Computed values

rev-vdW-DF2 gives substitutional W at a site 2.5 Å below the Mo(111) surface (remark: this method missed its lab check on pure metals) a reaction energy ΔE for host + W(s) → W-substituted host + Mo(s) of 0.03 eV and a ΔE_seg (this site minus the equivalent site at 5.2 Å depth) of 0.01 eV. RPBE on rescaled rev-vdW-DF2 geometries gives substitutional Sn at a lattice site 0.7 Å below the stepped Rh(211) surface (remark: the same calculation in rev-vdW-DF2 missed its lab check on pure metals) a Sn-for-Rh substitution energy vs. α-Sn(s) and Rh(s) of -1.82 eV and a ΔE_seg (this site minus the equivalent site at 4.5 Å depth) of -1.48 eV. rev-vdW-DF2 gives As in place of one Si atom 4.4 Å below the Si-terminated tetragonal MoSi2(112) surface (remark: this method missed its lab check on pure metals) a ΔE for host + AsH3(g) → host with As in place of one Si + 3/2 H2(g) + Si(s) of -0.22 eV. r²SCAN+rVV10 on rescaled rev-vdW-DF2 geometries predicts that substitutional S at the Ti site 1.3 Å below the Al-terminated γ-TiAl(110) surface (indices in the basis of the four-atom cell's lattice vectors) (remark: the same calculation in rev-vdW-DF2 missed its lab check on pure metals; the slab may have a lower magnetic state) has an incorporation energy of S in place of Ti (vs. gaseous H2S less H2 for S, crystalline Ti for the removed atom) of 0.06 eV and a ΔE_seg (this site minus the equivalent site at 4.2 Å depth) of -0.29 eV. RPBE on rescaled rev-vdW-DF2 geometries gives one Ta atom filling a single Si vacancy in the top atomic layer of the Si-terminated (011) facet of PtSi (Ta relaxes to an off-site position, axes chosen so that b < a < c) (remark: the same calculation in rev-vdW-DF2 missed its lab check on pure metals; a host atom moved far off its site) a reaction energy ΔE for host + Ta(s) → Ta-substituted host + Si(s) of 2.28 eV and a ΔE_seg (this site minus the equivalent site at 5.1 Å depth) of 0.49 eV. rev-vdW-DF2 predicts that one Al atom filling a single Co vacancy 0.7 Å beneath the Si-terminated (111) facet of CoSi2 (Al does not stay on-site when relaxed) (remark: this method missed its lab check on pure metals; the thin clean slab is slightly more stable with its upper planes slid) has a substitution energy ΔE_sub (Al source: solid Al, Co sink: bulk ferromagnetic Co) of 1.09 eV and a ΔE_seg (this site minus the equivalent site at 3.8 Å depth) of -1.32 eV. BEEF-vdW on rescaled rev-vdW-DF2 geometries predicts that substitutional Hf at a site 2.2 Å below the W(110) surface (remark: the same calculation in rev-vdW-DF2 missed its lab check on pure metals) has a reaction energy ΔE for host + Hf(s) → Hf-substituted host + W(s) of -0.21 eV and a ΔE_seg (this site minus the equivalent site at 4.4 Å depth) of 0.05 eV. rev-vdW-DF2 gives substitutional H at the Ni site 4.2 Å below the Al/Ni-terminated NiAl(110) surface (H sits at the side of the vacancy, whose formation is included) (remark: this method missed its lab check on pure metals) a substitution energy (H taken from gaseous ½ H2, Ni returned to ferromagnetic solid Ni) of 1.40 eV. rev-vdW-DF2 gives S substituting for one Al atom at a depth of 2.5 Å in Al/Sc-terminated Al3Sc(111) (remark: this method missed its lab check on pure metals) an incorporation energy of S in place of Al (vs. gaseous H2S less H2 for S, crystalline Al for the removed atom) of -0.45 eV and a ΔE_seg (this site minus the equivalent site at 4.9 Å depth) of -0.41 eV. RPBE on rescaled rev-vdW-DF2 geometries gives one F atom filling a single Ti vacancy 4.0 Å beneath the Al-terminated (110) facet of Al3Ti (F does not stay on-site when relaxed) (remark: the same calculation in rev-vdW-DF2 missed its lab check on pure metals) an incorporation energy of F in place of Ti (F supplied by gaseous HF minus ½ H2, displaced atom going to crystalline Ti) of 1.95 eV. rev-vdW-DF2 predicts that B in place of one Ti atom 4.2 Å below the TiN(100) surface (B does not stay on-site when relaxed) (remark: this method missed its lab check on pure metals; run without spin, though it may be magnetic) has a ΔE for host + BH3(g) → host with B in place of one Ti + 3/2 H2(g) + Ti(s) of 3.14 eV. rev-vdW-DF2 predicts that the Si-terminated TaSi2(10-12) slab with Mg substituted at one Si site 4.2 Å below the surface (remark: this method missed its lab check on pure metals) has a reaction energy ΔE for host + Mg(s) → Mg-substituted host + Si(s) of 1.52 eV.